DFT (r2SCAN) gives an O atom (bonded to 1 In and 2 Ga; 3.95 Å from the defect) at an O vacancy holding two H (charge +2; as one H on metal and a hydroxyl; the missing O was bonded to 1 In and 2 Ga; nearest metals Ga at 1.8 Å, Ga at 1.9 Å, In at 2.4 Å, Ga at 3.4 Å and In at 3.8 Å) in amorphous In-Ga oxide (In:Ga = 1:1) (remark: not checked against measurements; a learned potential made the glass; without the cell's charged background, about 0.2 eV higher per unit of positive charge; with the core hole its sign may differ) an initial-state O 1s binding energy relative to the average for oxygen in the defect-free film of 0.78 eV and an initial-state O 1s core-level binding energy shift relative to the same atom in the defect-free structure of 0.45 eV.
HSE06 ΔSCF on r2SCAN geometries gives Ge on C's site next to O on C's site in C (Fd-3m) (charge -2, atom: C with 3 C at 1.45 to 1.54 Å and 1 Ge at 2.21 Å, 2.0 Å from the defect) (remark: such values missed their lab check) a change in carbon 1s binding energy from its perfect-crystal value of -4.71 eV.